Simulation summary

crystal; space group; theory; DOS within ~0.2 eV of E_F [states/eV per atom]; mean magnitude of the group velocity on the Fermi surface [10⁵ m/s]
Ag; Fm-3m; DFT-PBE; 0.275; 13.90